Simulation summary

## one Ar atom on free-standing graphene with a ten-atom hole (two fused rings) whose 8 rim atoms each carry one H
transition-state theory on RPBE-D3(0) on r2SCAN+rVV10 geometries results
remark: not checked against measurements; rough, by a factor of ten or more; no tunnelling
log10 of the crossing frequency in s⁻¹ through a single pore from the gas at 1 bar, 25 °C: 5.7
log10 of the crossing frequency in s⁻¹ through a single pore from the gas at 1 bar, 400 °C: 6.2

## orthorhombic N$_2$OSi$_2$ (No. 36), missing O atom (V$_{O}$), charge -1, spin 1/2, about C1 symmetry, nucleus: N with 3 Si at 1.72 to 1.79 Å, 1.79 Å from the atom with the most spin
DD-PBE0 on HSE06 geometries results
¹⁴N isotropic hyperfine coupling constant: 17.6 MHz
¹⁴N anisotropic hyperfine constant b (A∥ = a + 2b): 0.66 MHz
¹⁴N NQCC: -2.28 MHz
spin-up minus spin-down electron count in the atom's Voronoi cell: 0.028 electrons

## β-Si$_3$N$_4$(0001) with surface group densities of 6.0 nm⁻² (OH) and 6.0 nm⁻² (NH), RuO4 adsorbed, 1.50 nm² surface unit cell
HSE06-D3(BJ)//r2SCAN+rVV10 results
remark: not checked against measurements; the slab has a lower form
adsorption energy for molecular (undissociated) adsorption, negative if favourable: -0.50 eV

## O3 adsorbed on bare Cu(111), coverage 1.14 per nm², intact
vdW-DF2 results
remark: the same calculation in r2SCAN+rVV10 missed its lab check; at best metastable, as a reacted form is lower in r2SCAN+rVV10
binding energy to the surface (negative if bound): -2.46 eV